First-principles data

CeCrS₃ (space group Pnma), (010)-oriented surface, slab thickness = 7.4 Å / rVV10 / net moment: 0.8 μB per atom
Sr₃Zn₁₁ (space group Immm) / r²SCAN / density of states within about 0.4 eV of the Fermi level: 0.383 states/eV per atom / shear modulus (Hill average): 26.21 GPa / Young's modulus (Hill average): 67.55 GPa / Poisson's ratio (Hill average): 0.289
Sr₂Li₃AgAl₂Se₈ (space group P2) / PBEsol / volume: 23 Å³ per atom
HfTi₂SiC₄ (space group P3m1) / PBEsol / bulk modulus: 172 GPa